Computed values

N_Si at the Si core of the Frank partial bounding an intrinsic stacking fault in carborundum (P6₃mc) (4H polytype, b = 1/4[0001], u = ⟨11-20⟩, stacking-fault plane (0001), lowest-energy core model found, linear defect density 1 per 12.3 Å) was studied in HSE06 on r2SCAN geometries (remark: not checked against measurements), where its stable q (core site, EF − EV = Eg/2) equals 1 e, its most stable charge state in the bulk with the Fermi level at mid-gap equals 1 e, its Fermi level above the bulk VBM at which the defect at the core changes between charge states +1 and 0 equals 1.62 eV, its Fermi level above the bulk VBM at which the defect in the bulk changes between charge states +1 and 0 equals 1.84 eV and its Fermi level above the bulk VBM at which the defect in the bulk changes between charge states 0 and -1 equals 2.13 eV.

Within HSE06 on r2SCAN geometries, Ge on Ga's site at the Ga core of the 30° Shockley partial in GaAs (F-43m) (Burgers vector 1/6⟨112⟩, line along ⟨110⟩, glide plane (111), core structure: glide set, with its core atoms paired along the line, one defect per 16.0 Å of line) (remark: not checked against measurements) is found to have a stable q (core site, EF − EV = Eg/2) of 1 e and a most stable charge state in the bulk with the Fermi level at mid-gap of 1 e.